First-principles data

formula & case & functional & remark & relative contribution of the named vibration to the band [%] \\
\hline
bare Ru(0001) & band of the rock of CH3 bonded to Al (the higher in wavenumber of 2 such; one mode per cell) at the reacting site after the step AlMe2(OiPr) → AlMe(OiPr)* + Me*, 1.0 nm² cell & r²SCAN+rVV10 & the product may have lower forms & 76 \\
α-cristobalite SiO$_{2}$(101) surface with 4.9 single silanol groups per nm² & band of the bend of CH bonded to two C and Hf (mixed with the C-C stretch of CH bonded to two C and Hf; the 2nd highest in wavenumber of 5 such; 2 modes per cell) at the reacting site before the step O-Hf(C5H5)(OH)2* + H2O → O-Hf(OH)3* + CpH (earlier: HfCp(NMe2)3 binds at O-H and loses NMe2 as HNMe2, then H2O replaces the grafted group's NMe2 with OH, releasing HNMe2 (twice)), 1.6 nm² cell & r²SCAN+rVV10 & - & 76 \\